[r2SCAN] Al5Ni2CoRu2 in P4/mmm, #123, iron incorporated on the ruthenium sublattice, 1 in 8: lattice constant a = 2.951 Å, lattice constant c = 14.18 Å, mean distance from the doped site to its 14 nearest neighbours = 2.738 Å, change in volume per atom = -0.069 %
[MACE-MPA-0 (machine-learned potential)] SnGa2Co2 in P-3m1, #164, (0001) facet, 9.7 Å film: surface energy = 1.42 J/m2
[PBEsol+DMFT] L10 PtNi in P4/mmm, #123: largest lasting moment of a d shell in the paramagnet = 0.323 μB, largest instantaneous moment of a d shell = 1.066 μB
[N12] HfSeH2 in R3m, #160, antimony incorporated on the selenium sublattice, 1 in 16 (remark: doubtful): substitution energy = 2.18 eV
[r2SCAN] orthorhombic lanthanum titanium trioxide in Pnma, #62, strontium incorporated on the lanthanum sublattice, 1 in 8: substitution energy = -0.30 eV
[SOGGA] Mn2RbCsBr6 in P-6m2, #187 (remark: not the ground state): volume = 30.6 Å³/atom
[PBEsol] CaRb2Br4 in C2/m, #12, (100) facet, 12.2 Å film: ionization potential = 5.85 eV
[r2SCAN] VZr2Te6, neutral tellurium monovacancy (next to 2 V and 1 Zr) in a sheet, 27-atom cell, from the pure elements: formation energy = 1.12 eV
[r2SCAN] Sr4AgPtPd6Al8 in I-42m: formation energy = -0.75 eV/atom
[HSE06] SnMg4GeO8 in F-43m, #216: volume = 10.6 Å³/atom
[TM] AlB2-type yttrium diboride in P6/mmm, #191, lutetium incorporated on the yttrium sublattice, 1 in 8: density of states within about 0.4 eV of the Fermi level = 0.315 states/eV per atom
[PBEsol] Al2CrZr3C2 in P3m1, #156, neutral zirconium monovacancy (site 2 of 3), 32-atom cell, from the pure elements: formation energy = 4.66 eV
[r2SCAN] Nb8Mn in I4/mmm, neutral Nb vacancy (14-fold site), 27-atom cell, Mn-rich: formation energy = 3.42 eV
[MACE-MPA-0 (machine-learned potential)] TiHfCdO5 in Cmc2_1, #36: shear modulus (Hill average) = 48.49 GPa, Young's modulus (Hill average) = 130.4 GPa, highest zone-centre vibration of the computed cell = 720.5 cm⁻¹, Poisson's ratio (Hill average) = 0.344, longitudinal speed of sound in a polycrystal = 5.702 km/s, transverse speed of sound in a polycrystal = 2.778 km/s
[MACE-MPA-0 (machine-learned potential)] PtLaMg in P4/nmm, #129, (100) facet, 10.5 Å film: surface energy = 0.82 J/m2
[vdW-DF2] W3NbS5Te3 in P3m1, #156, nitrogen incorporated on the sulfur sublattice (site 3 of 5), 1 in 15: substitution energy = 1.74 eV
[r2SCAN] Na2LaBiTe4 in P2/m, neutral Na vacancy (site 2 of 2), 32-atom cell, from the pure elements: formation energy = 3.20 eV
[PET-OMat-S (machine-learned potential)] HfPt9Zn2 in P4/mmm, Ni substituting for Pt (site 3 of 4), 1 in 18: substitution energy = 0.24 eV
[r2SCAN] SnCdAg2S2Se2 in Fmm2, #42, bromine incorporated on the sulfur sublattice, 1 in 8: lattice constant a = 8.333 Å, lattice constant b = 8.407 Å, lattice constant c = 12.24 Å, mean distance from the doped site to its 4 nearest neighbours = 2.905 Å, change in volume per atom = 2.160 %
[LDA] GaIn3Se3S, cadmium incorporated on the gallium sublattice (next to 1 In, 1 S and 2 Se) in a sheet, 1 in 4: calculated widest gap near the Fermi level = 0.711 eV, calculated gap between filled and empty levels = 0.043 eV
[r2SCAN] Mo10Ta in C2/m, #12, (110) facet, 12.4 Å film: mean distance to the nearest neighbour = 2.617 Å, distance between the film's outermost nuclei = 11.58 Å, shortest distance between two atoms = 2.479 Å
[HSE06] FeRh2Co in I-4m2 (remark: doubtful: it includes the strain energy of another functional's geometry): formation energy = -0.20 eV/atom
[vdW-DF-C09] Bi2Ag2Ba in Cmme, #67: density of states within about 0.4 eV of the Fermi level = 0.306 states/eV per atom
[MACE-MPA-0 (machine-learned potential)] Al2AgTi in I-4m2, #119: volume = 16.2 Å³/atom